* substitutional C on an O site near the amorphous HfO2/amorphous InGa3Zn2O8 interface, z = 6.8 Å into amorphous InGa3Zn2O8, with z = 0 at interface 2: HSE06 hybrid DFT (remark: one site in one model; one charge is only metastable; the glass itself may hold the carrier; the defect moves or rebonds away from this site; includes a wider rearrangement of the stack; an unsure charge correction; this method missed its lab check) trap energy E_T − E_V for the +6/-2 transition, with respect to the a-InGa3Zn2O8 valence band 2.99 eV